Computed values

According to WC, Nb5Mo3 (P4/mmm) (at 6 GPa) has a D(E) averaged from about 0.2 eV below to about 0.2 eV above EF of 0.697 states/eV per atom.

According to HISS, TaTiSi4 (C2/m, monoclinic) has a D(E) averaged from about 0.2 eV below to about 0.2 eV above EF of 0.344 states/eV per atom.

At the WC level, Ba3CaAu (Pm-3m, cubic) shows a D(E) averaged from about 0.2 eV below to about 0.2 eV above EF of 0.848 states/eV per atom.

According to mBEEF, HfZrCN (I41md, tetragonal) has a D(E) averaged from about 0.2 eV below to about 0.2 eV above EF of 0.216 states/eV per atom.

According to SCAN, CsCl-type rhodium aluminide ((111) plane strained biaxially by -1%) has a D(E) averaged from about 0.2 eV below to about 0.2 eV above EF of 0.230 states/eV per atom, an average electron speed at the Fermi level of 6.140 10⁵ m/s, an E_strain of 3.806 meV/atom and a mean in-plane normal stress in the tension-positive convention of -4.617 GPa.

According to DFT (LDA), Pd8Ga (I4/mmm) has a D(E) averaged from about 0.2 eV below to about 0.2 eV above EF of 1.136 states/eV per atom.

According to DFT (PBEsol), BaIr2Ni (R-3m, rhombohedral) has a D(E) averaged from about 0.2 eV below to about 0.2 eV above EF of 0.808 states/eV per atom, an average electron speed at the Fermi level of 1.298 10⁵ m/s, a polycrystalline shear modulus in the Voigt-Reuss-Hill approximation of 43.81 GPa, an E_VRH of 116.1 GPa, a C11 of 314.4 GPa and a C12 of 118.3 GPa.

According to hybrid DFT (HSE06), ordered SrRu2Si1.5Ge0.5 (Amm2, orthorhombic) (at a pressure of 5 GPa) has a D(E) averaged from about 0.2 eV below to about 0.2 eV above EF of 0.156 states/eV per atom.

At the HISS level, CsCl-type MnZn shows a D(E) averaged from about 0.2 eV below to about 0.2 eV above EF of 0.254 states/eV per atom, a spin polarisation near the Fermi level of -24.77 % and a highest spin moment of any atom of 4.404 μB. When Mn0.50Zn0.50 (alloy, β1, CsCl type, Pm-3m) is measured, the ordered moment is 3.4 μB (for Mn, canted, total Mn moment, neutron diffraction).

At the OFR2 level, ScAgZnAl (F-43m) (remark: doubtful: the average over energy may be far from the value at the Fermi level itself, and can even change the other way) shows a D(E) averaged from about 0.2 eV below to about 0.2 eV above EF of 0.293 states/eV per atom.

According to WC, Zr3IrCoNiAl3 (P-6) has a D(E) averaged from about 0.2 eV below to about 0.2 eV above EF of 0.522 states/eV per atom.

At the r²SCAN-L level, AuInSn2 (P4mm, tetragonal) shows a D(E) averaged from about 0.2 eV below to about 0.2 eV above EF of 0.468 states/eV per atom.

At the r²SCAN+rVV10 level, CuIrGa2 (Fm-3m) (on the lattice of LiIrGa2) shows a D(E) averaged from about 0.2 eV below to about 0.2 eV above EF of 0.376 states/eV per atom and an average electron speed at the Fermi level of 8.409 10⁵ m/s.

At the hybrid DFT (HSE06) level, KPt2P2 (I4/mmm, tetragonal) shows a D(E) averaged from about 0.2 eV below to about 0.2 eV above EF of 0.303 states/eV per atom.

At the hybrid DFT (HSE06) level, BaPt4Cd (F-43m, cubic) shows a D(E) averaged from about 0.2 eV below to about 0.2 eV above EF of 0.472 states/eV per atom, a polycrystalline shear modulus in the Voigt-Reuss-Hill approximation of 48.38 GPa, an E_VRH of 129.8 GPa, a C11 of 190.3 GPa, a C12 of 109.3 GPa and a C44 of 54.48 GPa.

At the LAK level, Nb2CSi (Pmm2) (on the lattice of W2CSi) shows a D(E) averaged from about 0.2 eV below to about 0.2 eV above EF of 0.586 states/eV per atom and an average electron speed at the Fermi level of 3.307 10⁵ m/s.

At the DFT (r2SCAN) level, Zr2Ti3VO2 (Imm2) (-2.4% uniaxial strain along [010]) shows a D(E) averaged from about 0.2 eV below to about 0.2 eV above EF of 0.587 states/eV per atom, an E_strain of 6.600 meV/atom and a uniaxial normal stress (compression negative) of -5.990 GPa.

According to DFT (PBEsol), D022 TaNi3 (I4/mmm) (-2.4% biaxial strain in the (001) plane) has a D(E) averaged from about 0.2 eV below to about 0.2 eV above EF of 0.369 states/eV per atom, an average electron speed at the Fermi level of 4.432 10⁵ m/s, an E_strain of 17.66 meV/atom and a mean in-plane normal stress in the tension-positive convention of -10.28 GPa.

According to OFR2, LaLiZn2Al (Imm2, orthorhombic) has a D(E) averaged from about 0.2 eV below to about 0.2 eV above EF of 0.762 states/eV per atom.

At the HISS level, CaIrRuGe2 (I-4m2, tetragonal) shows a D(E) averaged from about 0.2 eV below to about 0.2 eV above EF of 0.329 states/eV per atom.

According to HSE12s, rock-salt tin monophosphide (Fm-3m, cubic) has a D(E) averaged from about 0.2 eV below to about 0.2 eV above EF of 0.290 states/eV per atom and an average electron speed at the Fermi level of 15.20 10⁵ m/s.

At the DFT (r2SCAN) level, MgRhZn (Amm2) (+1% biaxial strain in the (100) plane) shows a D(E) averaged from about 0.2 eV below to about 0.2 eV above EF of 0.244 states/eV per atom, an E_strain of 2.109 meV/atom and a mean in-plane normal stress in the tension-positive convention of 2.259 GPa.

According to hybrid DFT (HSE06), Zr2PdSi2 (Immm, orthorhombic) has a D(E) averaged from about 0.2 eV below to about 0.2 eV above EF of 0.441 states/eV per atom.

According to hybrid DFT (HSE06), MoPt3Zn2 (P4/mmm) has a D(E) averaged from about 0.2 eV below to about 0.2 eV above EF of 0.367 states/eV per atom, a polycrystalline shear modulus in the Voigt-Reuss-Hill approximation of 97.89 GPa, an E_VRH of 255.1 GPa, a C11 of 431.6 GPa, a C12 of 78.12 GPa and a C13 of 159.3 GPa.

According to rVV10, La2IrNi (R3m, rhombohedral) has a D(E) averaged from about 0.2 eV below to about 0.2 eV above EF of 1.050 states/eV per atom.

At the hybrid DFT (HSE06) level, Ru3AgCu2 (P4/mmm) shows a D(E) averaged from about 0.2 eV below to about 0.2 eV above EF of 0.789 states/eV per atom.

According to r²SCAN+rVV10, MnAg2AuS4 (I-42m, tetragonal) ((001) plane strained biaxially by +1%) has a D(E) averaged from about 0.2 eV below to about 0.2 eV above EF of 0.469 states/eV per atom, a spin polarisation near the Fermi level of 50.17 %, a highest spin moment of any atom of 2.999 μB, an E_strain of 0.269 meV/atom and a mean in-plane normal stress in the tension-positive convention of 0.218 GPa.

At the hybrid DFT (HSE06) level, LuZr3In2 (P-3m1, trigonal) (keeping the HfZr3In2 lattice) shows a D(E) averaged from about 0.2 eV below to about 0.2 eV above EF of 0.646 states/eV per atom.

According to r²SCAN+rVV10, TiMnTe4 (P-3m1, trigonal) (strained +2.25% in shear between [11-20] and [0001]) has a D(E) averaged from about 0.2 eV below to about 0.2 eV above EF of 0.489 states/eV per atom, a spin polarisation near the Fermi level of 53.30 %, a highest spin moment of any atom of 3.621 μB, an E_strain of 0.452 meV/atom and a σ_shear of 0.237 GPa.

At the SCAN level, RuPt (P4/nmm, tetragonal) shows a D(E) averaged from about 0.2 eV below to about 0.2 eV above EF of 0.760 states/eV per atom and an average electron speed at the Fermi level of 5.953 10⁵ m/s.

According to r²SCAN+D4, SrIn3 (R-3m, rhombohedral) has a D(E) averaged from about 0.2 eV below to about 0.2 eV above EF of 0.331 states/eV per atom and an average electron speed at the Fermi level of 7.695 10⁵ m/s.

According to BEEF-vdW, MnRh2Ga (Fm-3m) (-1.5% uniaxial strain along [001]) has a D(E) averaged from about 0.2 eV below to about 0.2 eV above EF of 0.681 states/eV per atom, an average electron speed at the Fermi level of 2.352 10⁵ m/s, a spin polarisation near the Fermi level of 74.98 %, a highest spin moment of any atom of 3.548 μB, an E_strain of 1.686 meV/atom and a uniaxial normal stress (compression negative) of -2.531 GPa.